First-principles data

* OH-terminated α-Al$_2$O$_3$(0001) with a bridging-OH coverage of 15.3 per nm², reaction O-H* + VOCl3 → O-VOCl2* + HCl (first ligand exchange), periodic surface cell, 1.37 nm²: r2SCAN+rVV10 ΔZPE of reaction (separated reactants → separated products) -0.14 eV
* Ti(CH$_3$)/Al$_3$Ti(110) (Al termination, Al(CH$_3$) precoverage 5.7 nm⁻²), cell cross-section 1.4 nm^2: rev-vdW-DF2 (remark: this method missed its lab check on clean surfaces; the layer has a lower arrangement that the search missed; the search may have missed a lower arrangement of the layer) formation energy w.r.t. Ti(s) + CH$_4$(g) + H$_2$(g) 0.15 eV, ΔE$_{ads}$ relative to the clean surface (positive = weaker adsorption) -0.57 eV
* polar orthorhombic (Pca21) Hf0.75Zr0.25O2 with uncompensated vacancies on 6.25% of the O sites, stress-free, one quasi-random Hf24Zr8O60 cell: HSE06 on r2SCAN+rVV10 geometries (remark: not checked against measurements) computed bandgap (counting any defect levels) 1.6 eV
* (0001) face of beta-Si$_3$N$_4$ carrying 6.0 NH$_2$ sites and 6.0 NH sites per nm², band of the scissor of NH2 bonded to Si (3 modes per cell) at the reacting site before the step N-H* + Si(nPr)(OMe)3 → N-Si(nPr)(OMe)2* + MeOH, supercell cross-section 1.5 nm²: PBEsol (remark: not checked against measurements; rough, from few k-points) in-plane IR intensity per cell (x + y) 29 km/mol
* gaseous Ta(OH)4, name: tetrahydroxotantalum: G0W0@ωB97X-D3(BJ)//ωB97X-D3(BJ) (remark: not checked against measurements) ionization energy of occupied level 7, counted from the highest, degenerate levels grouped 13.4 eV, ionization energy of occupied level 8, counted from the highest, degenerate levels grouped 16.1 eV, ionization energy of occupied level 9, counted from the highest, degenerate levels grouped 17.5 eV, ionization energy of occupied level 10, counted from the highest, degenerate levels grouped 30.3 eV
* Pt-substitutional Fe in freestanding ML 1T-PtS$_2$: HSE06 (remark: a charge is only barely stable; such values missed their lab check) (+/0) CTL above the VBM 0.07 eV, (+/0) CTL below the CBM 2.62 eV, (+1/0) charge transition level relative to the vacuum level -6.94 eV
* amorphous In-Zn-O with In:Zn = 5:1, O atom (bonded to 4 In; 3.14 Å from the defect) at an O vacancy (charge 0; the missing O was bonded to 1 In and 2 Zn; nearest metals Zn at 1.6 Å, Zn at 1.6 Å, In at 1.8 Å, In at 3.1 Å and In at 3.6 Å): LAK on r2SCAN geometries (remark: such values missed their lab check; a learned potential made the glass; the sign means little, as η is near 1) ¹⁷O quadrupolar coupling constant C_Q 1.57 MHz
* hexagonal La2O3 in P-3m1, Co on La's site, charge 0, spin 2, about Cs symmetry, nucleus: La with 7 O at 2.33 to 2.76 Å, 3.34 Å from the atom with the most spin, mean of 2 alike: HSE06 (remark: hardly checked against measurements for such a metal; the isotropic part lacks core polarization) lanthanum-139 principal hyperfine constant closest to zero 5.38 MHz, ¹³⁹La A-tensor principal component (intermediate in magnitude) 5.51 MHz, largest-magnitude principal value of the ¹³⁹La hyperfine tensor 8.27 MHz
* monoclinic zirconium(IV) oxide in P2$_1$/c, (Ge$_{\mathrm{Zr}}$ + Ge$_{\mathrm{Zr}}$) complex, charge +1, spin 1/2, about Ci symmetry, nucleus: Zr with 7 O at 2.01 to 2.31 Å, 2.26 Å from the atom with the most spin, mean of 2 alike: r2SCAN on HSE06 geometries e²qQ/h (⁹¹Zr) -35.2 MHz, Voronoi atomic spin population ρ -0.002 electrons
* glassy Ga$_2$O$_3$, O atom (bonded to 3 Ga; to 4 Ga without the defect; 1.97 Å from the defect) at an O vacancy (charge 0; the missing O was bonded to 3 Ga; nearest metals Ga at 2.1 Å, Ga at 2.1 Å, Ga at 2.3 Å, Ga at 3.0 Å and Ga at 3.2 Å): r2SCAN (remark: such values missed their lab check; a learned potential made the glass) ¹⁷O quadrupolar coupling constant C_Q 4.93 MHz, EFG tensor asymmetry 0.60
* the reaction MoOCl4* → MoOCl3* + Cl* on Si-terminated tetragonal MoSi2(112) precovered with 6.5 CH3 per nm², 1.24 nm² cell: harmonic transition-state theory on RPBE//rev-vdW-DF2 (remark: the surface itself rearranges; the layer rearranges into a higher form than its reference, and a lower one may exist; an adsorbed state may be short-lived; the layer has a lower arrangement that the search missed; the barrier may be too high, as the path starts above the reactants' lowest state; may include a further rebuilding of the surface; may be too fast, as any rise to the separated fragments isn't counted; the reactant is unbound in this method, so this means little) lg(k$_{fwd}$/s⁻¹) at 200 °C 5.3, lg(k$_{fwd}$/s⁻¹) at 300 °C 6.5, lg(k$_{fwd}$/s⁻¹) at 400 °C 7.4
* surface reaction IrH(CO)$_4$(ads) → IrH(CO)$_3$(ads) + CO(ads) on NH-covered Ir(111) (5.8 NH per nm²), cell cross-section 1.03 nm^2: harmonic transition-state theory on r2SCAN+rVV10//rev-vdW-DF2 (remark: the same calculation in rev-vdW-DF2 missed its lab check on clean surfaces' barriers; the layer rearranges into a higher form than its reference, and a lower one may exist; an adsorbed state may be short-lived; an earlier saddle may be higher; may be too fast, as any rise to the separated fragments isn't counted) lg(k$_{fwd}$/s⁻¹) at 200 °C 10.6, lg(k$_{fwd}$/s⁻¹) at 300 °C 11.0, lg(k$_{fwd}$/s⁻¹) at 400 °C 11.3
* CoSi (cobalt monosilicide) in P2$_1$3, one N atom captured by the Co monovacancy, nitrogen with 3 Si and 1 Co in its coordination shell: PBEsol on rescaled r2SCAN geometries (remark: not checked against measurements) ZPE-uncorrected E$_{bind}$(N_i–vacancy) with attraction taken as positive 0.83 eV, N–vacancy binding energy (relative to interstitial N, positive for attraction, with r2SCAN ZPE correction) 0.85 eV
* Er-substituted SrTiO$_3$ perovskite (2 Er replacing Ti, 1 O vacancy, 8-f.u. cell), lowest-energy config. found, stress σ = 0, s.g. P1: r2SCAN+rVV10 (remark: not checked against measurements) largest deviation of O from its ideal lattice site 0.70 Å
* SiO$_2$(101) (α-cristobalite, 4.9 single silanols/nm²), band of the O-H stretch of OH bonded to C and Hf (one mode per cell) at the reacting site after the step O-HfCl3* + glycol → O-HfCl2(OCH2CH2OH)* + HCl (earlier: HfCl4 binds at O-H and loses Cl as HCl), supercell cross-section 1.6 nm²: rev-vdW-DF2 (remark: such values missed their lab check in r2SCAN+rVV10; the product may have lower forms) harmonic frequency ω 3646 cm⁻¹
* IrO$_2$ (iridium(IV) oxide) in P4$_2$/mnm, cleavage along the (101) plane, rutile form, two oxygen-terminated surfaces, layer spacing at the cut 0.99 Å before cleavage: r2SCAN unrelaxed separation energy at an opening displacement of 0.15 Å 0.288 J/m2, unrelaxed separation energy at an opening displacement of 0.3 Å 0.902 J/m2, unrelaxed separation energy at an opening displacement of 0.38 Å 1.273 J/m2, unrelaxed separation energy at an opening displacement of 0.45 Å 1.598 J/m2, unrelaxed separation energy at an opening displacement of 0.6 Å 2.252 J/m2, unrelaxed separation energy at an opening displacement of 0.8 Å 2.971 J/m2
* hydrolytic cleavage of the silicon–oxygen bond of the SiO$_2$ model compound Si(OSiH$_3$)$_3$-OSiH$_3$ facilitated by aqueous NH$_3$, explicit solvation by 3 further H2O, 1 mol dm⁻³ etchant, by an associative mechanism: LC-ωPBE-D3(BJ)/SMD//B3LYP-D4 (remark: this method missed its lab check; the change with temperature is unreliable) per-bond log10 TST rate (rate in s⁻¹) for 1 M etchant at T = 80 °C 1.0
* bare CoSi2(111), ending in a Si-Co-Si trilayer, Cl atom (bonded to W, and to Si of the surface; one of 2 alike) of intact adsorbed WOCl4, coverage 0.91 per nm²: r2SCAN+rVV10 (remark: partly dissociated, with a bond stretched by over 18%; at best metastable, as a reacted form is lower) Cl-W bond distance 2.49 Å, chlorine–silicon bond distance to the surface 2.38 Å, Δz above the uppermost heavy atom of the adsorbate-free surface 2.1 Å
* near-interfacial interstitial C in a stack of nitrided SiO$_2$ on the polar faces of 4H-SiC, 2.2 Å into the amorphous SiO2 from interface 2, the C face, (000-1), of 4H-SiC against nitrided SiO2, bonded to 1 O + 1 Si at charge +2, bonded to 1 O + 2 Si at charge -2: HSE06 (remark: one site in one model; one charge is only metastable; includes a wider rearrangement of the stack; its rebonding leaves an atom further out short of a bond; the defect moves or rebonds away from this site; not converged with the cell's size; this method missed its lab check; includes rebonding) ΔQ (0/-2) 9.7 amu^½ Å
* clean (10-10) surface of GaN, surface Ga atom (bonded to 3 N, and to O of the adsorbate; level with the adsorbate-free surface's top heavy atom; Ga-N 1.87 to 1.95 Å, Ga-adsorbate O 2.16 Å) beside intact adsorbed CO2, adsorbed at an areal density of 1.01/nm²: PBEsol ΔSCF on r2SCAN+rVV10 geometries (remark: its lab check passed, but had no case like this) binding energy offset of the gallium 2p3/2 photoemission peak from the substrate's own peak 0.51 eV
* fcc Cu Σ13 (320)[001] symmetric tilt grain boundary containing Ni, solute on the Cu site 3.4 Å away from the interface plane, boundary area of 0.69 nm² per solute atom: r2SCAN (remark: this method missed its lab check) solute segregation energy, referenced to a substitutional site in bulk Cu (negative values favour segregation) 0.00 eV
* substrate-free ultrathin film of anatase-type TiO$_2$ (parent space group I41/amd, (101) orientation, 6 cation layers), 1 Ba_Ti and 1 V_O in a bare 2×1 cell of 39 Å², dopants in the first subsurface cation layer: r2SCAN+rVV10 (remark: not checked against measurements; the k-mesh can miss a band edge) ionisation potential of the dopant-side surface 7.97 eV, ionisation potential of the surface furthest from the dopants 7.69 eV, dopant-side electron affinity 5.29 eV, E$_{EA}$ at the face opposite the dopant side 5.01 eV, computed bandgap (counting any surface states) 2.7 eV
* bare, unpassivated (001) surface of the monoclinic polymorph of HfO$_2$, surface Hf atom (bonded to 4 O, and to 2 O of the adsorbate; 0.7 Å below the adsorbate-free surface's top heavy atom) beside reacted hexafluoroacetylacetone (enol) (split into C5HF6O2 (on Hf and O) and H (on O)), adsorbed at an areal density of 0.95/nm²: HSE06 ΔSCF on r2SCAN+rVV10 geometries (remark: its lab check passed, but had no case like this; the surface is metastable, as it has a lower form; its calibration, in a metal, may not carry over; other products may be lower; less sure for a transition metal in a compound) Hf 4f7/2 binding energy (referenced to the vacuum level of the adsorbate-free surface, calibrated to one measured line) 21.84 eV
* reaction Hf(CH3O)(MeCp)2(CH3)(g) + SiH4(g) → HfSi(s) + 2 cyclo[C(CH2)CHCHCHCH](g) + HCHO(g) + 3 H2(g) + CH4(g): optB88-vdW//rev-vdW-DF2 (remark: this method missed its lab check, putting depositions too far uphill) reaction energy without zero-point or thermal corrections 5.13 eV, reaction free energy at 200 °C with each gas at 1 bar 1.44 eV, reaction free energy at 300 °C with each gas at 1 bar 0.78 eV, reaction free energy at 400 °C with each gas at 1 bar 0.11 eV
* SnO$_2$ with an amorphous structure, reaction Sn-O + NH3 → Sn-NH2 + H-O of one molecule with one Sn-O bond, one bond chosen for a low-lying TS, d(Sn–O) = 2.01 Å, ∠Sn–O–Sn = 132° and 138° from this bond, 6 O on the attacked Sn, 3 Sn on the leaving O: transition-state theory on r2SCAN+rVV10 (remark: not checked against measurements; a learned potential made the glass; other bonds change too; the search is unsure in glasses with a metal; includes the molecule's move from another atom, where it may react more easily; the attacked bond doesn't fully break; no tunnelling or back reaction) log10(k/s⁻¹) at 400 °C, with the molecule already next to the bond 10.0, log10(k/s⁻¹) at 900 °C, with the molecule already next to the bond 11.2
* IrSi (iridium monosilicide) in Pnma, one He atom captured by the Si monovacancy: RPBE on rescaled r2SCAN geometries (remark: not checked against measurements) log10 of the vacancy-to-host-atom ratio at which half of the helium is trapped at 100 °C -25.7, log10 of the vacancy-to-host-atom ratio at which half of the helium is trapped at 400 °C -14.7, log10 of the vacancy-to-host-atom ratio at which half of the helium is trapped at 800 °C -9.7
* amorphous Ga-Zn-O with Ga:Zn = 5:1, Zn atom (bonded to 4 O; 3.93 Å from the defect) at an O vacancy with one H 2.4 Å away (charge -1; as H on metal; the missing O was bonded to 2 Ga and 1 Zn; the metals nearest to the vacant site are Ga at 1.5 Å, Zn at 1.7 Å, Ga at 2.1 Å, Ga at 2.6 Å and Ga at 2.9 Å): r2SCAN (remark: not checked against measurements; a learned potential made the glass; metals trap two of the electrons; without the cell's charged background, about 0.2 eV higher per unit of positive charge; with the core hole its sign may differ) initial-state chemical shift of the Zn 1s binding energy from its mean in the defect-free film 0.46 eV, ΔE$_B$(Zn 1s, initial state) with respect to the same site in the defect-free cell 0.11 eV
* amorphous In-Ga-Zn-O (In:Ga:Zn = 2:3:1), O atom (bonded to 1 In, 2 Ga and 1 Zn; 3.02 Å from the defect) at interstitial H (charge +1; as a hydroxyl; nearest metals Ga at 2.4 Å, Ga at 2.5 Å, Ga at 2.6 Å, In at 2.8 Å and Zn at 2.8 Å): HSE06 on r2SCAN geometries (remark: such values missed their lab check; a learned potential made the glass) ¹⁷O quadrupolar coupling constant C_Q 3.29 MHz
* an O vacancy with added S near the interface of amorphous Al2O3 on amorphous SiO2, 0.6 Å into the amorphous Al2O3 from interface 1: TASK (remark: one site in one model; a metastable level in HSE06; the glass itself may hold the carrier; the same calculation in HSE06 missed its lab check) ε(+1/0) − E$_{VBM}$, a-Al$_2$O$_3$ 0.56 eV
* periclase (magnesium monoxide), B$_{\mathrm{Mg}}$ defect, overall spin moment 0 μB when the defect charge is +1, 1 μB when it is 0: HSE06 (remark: from an extrapolated curve; such barriers missed their lab check, and real ones can be far lower) classical barrier to electron trapping by the defect in charge state +1, from configuration-coordinate curves 0.14 eV, Marcus barrier for electron capture in charge state +1 0.15 eV, nonradiative hole capture barrier in the Marcus approximation, charge state 0 before capture 1.88 eV
* reactant complex of the gas-phase ligand exchange Sn(N(CH3)2)4 + SiH2Cl2 → Sn(N(CH3)2)3Cl + SiH2ClN(CH3)2, multiplicity = 1: ωB97X-D3(BJ) d(Si–N) for the bond formed by the reaction 2.22 Å, Mayer bond order of the new Si–N bond made by the reaction 0.40
* V_O–2F complex near the Al$_2$O$_3$/Ga-terminated GaAs(001) interface, 0.1 Å into the amorphous Al2O3 from interface 1, the upper cation-terminated (001) face of GaAs against Al2O3: HSE06 (remark: one site in one model; includes a wider rearrangement of the stack; not checked against measurements) −ΔE for the capture of 2 free F atoms, with q = 0 before and after capture 9.69 eV